Compound; Case; Theory; Remark; ΔG‡ at 25 °C (maximum rise in G from the reactants or any prior minimum) [kJ/mol]; log₁₀(k_TST/s⁻¹) per bond (25 °C, [preassociated etchant] = 1 M)
aqueous cleavage of the Si-O bond of SiF3-OPO(OH)2 (a cluster model of phosphosilicate glass) by HF with H3O⁺; explicit solvation by 3 extra waters, 1 molar etchant in preassociated form, associative channel; LC-ωPBE-D3(BJ)/SMD//B3LYP-D4; this method missed its lab check; 26.4; 8.2